Simulation summary

formula; system; theory; remark; vertical charge transition level above the GaN VBM (charge 0 → +1) [eV]; relaxation energy after the vertical transition from charge 0 to +1 [eV]; mass-weighted structural difference between the equilibrium geometries in charge states +1 and 0 [amu^½ Å]
interstitial H near the pseudomorphic Al0.5Ga0.5N/GaN(0001) interface; 2.4 Å into the Al0.5Ga0.5N from interface 1, the Ga face, (0001), of GaN against Al0.5Ga0.5N, bonded to 1 N at charge +1, bonded to 1 Al + 2 Ga at charge -1; HSE06; "one site in one model; one charge is only metastable; this method missed its lab check; includes rebonding"; -0.05; 3.61; 6.7